compound	system	functional	remark	result
amorphous La2Si2O7	one triplet O2 molecule, at one cell's bottleneck, centred 1.75 Å from the nearest atom of the undisturbed glass, closest contact O to O 2.45 Å	rev-vdW-DF2 on r²SCAN+rVV10 geometries	not checked against measurements; a learned potential made the glass; bonds of the glass change; the search can miss sites where the gas takes an electron or reacts; the barrier is only a lower bound for its path; a lower path may be missing	activation energy for permeation, from the gas phase to the top of the easiest path through the glass 1.63 eV; overall diffusion barrier along the optimal minimum-energy path (MEP) through the glass, referenced to the lowest-energy site 1.80 eV
Ga/GaAs(110) (single adatom, bare surface)	-	rev-vdW-DF2	the same calculation in r2SCAN+rVV10 missed its lab check on barriers	surface migration energy by the hopping mechanism, easiest direction 0.131 eV; surface migration energy by the hopping mechanism, second easiest direction 0.457 eV